## Be3 Hg1 S2 Se2 (space group Pmm2, orthorhombic), biaxial ε∥ = -2%, (010) plane
PBEsol+D3(BJ) results
remark: doubtful
hole effective mass (harmonic mean over directions): 0.620 m0

## Ba2TaSnO6 (space group P4/mmm), +4.5% biaxial strain in the (001) plane, other dimensions held
PBEsol results
mean biaxial stress (tension positive): 11.03 GPa

## Ba2 O6 Ru1 Ti1 (space group P4/mmm, tetragonal)
PBEsol results
lowest zone-center optical phonon frequency (negative if imaginary): 66.13 1/cm

## Hf5SiN8 (space group F-43m)
PBE results
Poisson's ratio from the Hill-averaged bulk and shear moduli: 0.294
longitudinal acoustic velocity (polycrystalline average): 6.112 km s⁻¹
vt (polycrystal): 3.304 km s⁻¹
Debye temperature ΘD from the average sound velocity: 473.2 K